Computed values

crystal	space group	case	method	remark	relative lowering of the 300 K lattice thermal conductivity [%]	added lattice thermal resistivity Δ(1/κL) at 300 K [m K/kW]
bixbyite indium(III) oxide	Ia-3, no. 206	Asᵢ, +3 charge state, 1 × 10²⁰ defects per cm³, excluding phonon scattering by free carriers	PBEsol (partly with r2SCAN force constants) + T-matrix and Boltzmann transport	the same calculation in r2SCAN missed its lab check on dopants that give free carriers; the defect's scattering is probably a little low; rough, as an atom is too loosely held to be harmonic	61	120
zinc-blende Ge₀.₅Si₀.₅	-	Cuᵢ, ordered host, 1×10²⁰ defects per cm³ in charge state +1, excluding free-carrier scattering	HSE06 (partly with r2SCAN force constants) + T-matrix and Boltzmann transport	the same calculation in r2SCAN missed its lab check on dopants that give free carriers; the real, disordered material conducts heat much less well	61	12
3C-silicon carbide	-	Fe_{C}, defect charge +1, 1 unpaired spin, Fe shifted off its lattice site, akin to an interstitial-vacancy complex, no phonon scattering by electrons or holes, 1E20 defects/cc	r2SCAN + T-matrix and Boltzmann transport	this method missed its lab check on dopants that give free carriers; the defect's scattering is probably a little low; leaves out scattering by the defect's spin or reorientation; may not be converged in the phonon mesh	65	3.7
zinc-blende boron phosphide	F-43m, no. 216	Si_{B}, +1 charge state, 1 × 10²⁰ defects per cm³, excluding phonon scattering by free carriers	HSE06 (partly with r2SCAN force constants) + T-matrix and Boltzmann transport	the same calculation in r2SCAN missed its lab check on dopants that give free carriers	42	1.4